DFT-PBEsol predicts that the (001) Ag₈Zn₂Ga surface (space group C2/m) (12.2-Å-thick slab) has a surface formation energy of 1.2 J m⁻².
DFT-PBEsol predicts that Ru3CoNi2 (space group Cm) has an average volume per atom of 12 Å3/atom.